DFT results

HfZrN2 in Pmmn, neutral Hf vacancy, 32-atom cell by PBEsol => average DOS within approximately ±0.4 eV of the Fermi level 0.271 states/eV per atom
Mg<sub>5</sub>Sr in P6/mmm, H<sub>i</sub>[0] defect, 72 atoms per supercell by HSE12s => average DOS within approximately ±0.4 eV of the Fermi level 0.496 states/eV per atom
GaMg<sub>2</sub>Ca<sub>3</sub> in C2/m, Cd<sub>Ga</sub> defect, substituted fraction x = 1/6 by LDA => average DOS within approximately ±0.4 eV of the Fermi level 0.714 states/eV per atom
Al<sub>3</sub>Sc<sub>5</sub>N<sub>8</sub> in P4mm, O<sub>i</sub>[0] defect, relative to the pure elements, supercell of 32 atoms by HSE06 (remark: doubtful: it includes the strain energy of another functional's geometry) => E<sub>f</sub> -0.05 eV
Zn<sub>3</sub>HgCd<sub>2</sub>S<sub>6</sub> in Pm, Hg<sub>Cd</sub>[0] defect (site 2 of 2), relative to the pure elements, supercell of 24 atoms by PBEsol => E<sub>f</sub> 0.90 eV
In<sub>7</sub>P<sub>6</sub>As in R3m, Ge<sub>In</sub> defect (site 2 of 7), substituted fraction x = 1/21 by r2SCAN+rVV10 (remark: doubtful: it includes the strain energy of another functional's geometry) => substitution energy E<sub>sub</sub> 1.46 eV
NiRhCaSi<sub>2</sub> in I-4m2 by HSE06 => calculated bandgap 0.00 eV
zircon-type scandium orthovanadate in I4<sub>1</sub>/amd, Re<sub>V</sub> defect, substituted fraction x = 1/8 by PBEsol (remark: doubtful: two programs disagree under PBEsol) => largest atomic spin magnetic moment 0.706 μB